DFT results

Task: estimate the r²SCAN+rVV10 result for AuSbS (Pnma).
Answer: formation energy 0.0 eV per atom

Q: What does r2SCAN give for Ta3NbC (C2/m)?
A: The second-highest principal plasma energy divided by the highest is 0.70, the solar absorptance of a flat surface is 40 %, the light transmittance τ_v of a layer of thickness 200 nm under daylight illumination is 0.00 %, the plasmonic figure of merit −ε′/ε″ at 555 nm is 0.00, the R(555 nm) is 54 % and the difference in reflectivity between polarization directions at a wavelength of 555 nm is 4 points.

Task: estimate the r²SCAN+U result for Ce2AlVO6 (P21/c).
Answer: theoretical density 6.61 g/cc and energy relative to competing phases 12 meV per atom

Q: What does r2SCAN give for InNbO4 (P2/c)?
A: The net spin moment is 0.0 μ_B/atom.